DFT results

| compound | symmetry | case | theory | result |
|---|---|---|---|---|
| monoclinic Ti3VSi3Ge | Pm, no. 6 | -1% (010) biaxial strain | DFT (PBEsol) | average volume per atom 14.0 Å^3/atom |
| SrAl2HfO6 | Imm2 | +2% biaxial strain in the (100) plane | DFT (PBE) | E_strained − E_unstrained 9.154 meV atom⁻¹; mean in-plane stress σ_∥ (positive = tensile) 6.973 GPa |